Computed values

Q: What does r2SCAN meta-GGA give for orthorhombic Mn3Co2RhAs3 [Amm2, orthorhombic]?
A: The shear modulus is 63.9 GPa, the modulus of elasticity is 162 GPa, the Poisson ratio (ν) is 0.27, the volumetric mass density is 8.14 g/cc, the K is 116 GPa and the A^U is 0.04.

Task: estimate the r2SCAN+rVV10 result for tetragonal AgCuHgSnTe4 [I-4, tetragonal].
Answer: shear modulus 16.2 GPa, modulus of elasticity 43.6 GPa, Poisson ratio (ν) 0.35, volumetric mass density 6.61 g/cc, K 48.1 GPa and A^U 0.98